At the ωB97X-D3(BJ) level, gaseous CH3Cl⁻ (doublet, in loosely held pieces, anion of: chloromethane) shows a closest C-H distance of 1.089 Å and a C-Cl internuclear distance of 3.683 Å.